[DFT (r2SCAN)] LuCo3 (C2/m, monoclinic), Ir_Co center (site 2 of 3), 1 in every 27 substituted (remark: doubtful: this method may have relaxed the cell to another structure than the given one): ΔE_sub = -0.64 eV